First-principles data

rev-vdW-DF2//r2SCAN+rVV10 gives the reaction Hf(NMe2)2* + Cl* + HNMe2(g) → Hf(NMe2)3* + HCl(g) at a top Hf atom (originally bonded to 4 O and 3 Cl) on chlorinated m-HfO<sub>2</sub>(-111), Cl areal density 9.2 × 10¹⁴ cm⁻² (1.31 nm² cell) (remark: not checked against measurements; includes the strain of a crowded layer; may include a rearrangement of the surface) a ΔE of ligand uptake of 1.18 eV.
rev-vdW-DF2//r2SCAN+rVV10 gives the reaction Al* + pyridine(g) → Al(py)* (py = pyridine) at a top Al atom (originally bonded to 3 F and 3 O) on fluorinated α-Al<sub>2</sub>O<sub>3</sub>(0001) with 10.2×10¹⁴ F/cm² (in a rebuilt form of the surface, 1.37 nm² cell) (remark: not checked against measurements; a state may be metastable; the starting site has a lower form; the surface has many rebuilt forms, and lower ones may exist) a ΔE of ligand uptake of -2.27 eV.
HSE06-D3(BJ)//r2SCAN+rVV10 gives the reaction Al(CH3)2* + F* + Al(CH3)3(g) → Al(CH3)3* + AlF(CH3)2(g) at a top Al atom (originally bonded to 5 F) on amorphous AlF<sub>3</sub> (a-AlF<sub>3</sub>) (1.39 nm² cell) (remark: not checked against measurements; a state may be metastable; one site of one small amorphous model) a ΔE of ligand uptake of 0.78 eV.
ωB97M-V//r2SCAN+rVV10 predicts that the reaction Hf(NMe2)* + F* + Ga(NMe2)3(g) → Hf(NMe2)2* + GaF(NMe2)2(g) at a top Hf atom (originally bonded to 6 F) on amorphous HfF<sub>4</sub> (a-HfF<sub>4</sub>) (1.39 nm² cell) (remark: not checked against measurements; one site of one small amorphous model) has a ΔE of ligand uptake of 0.45 eV.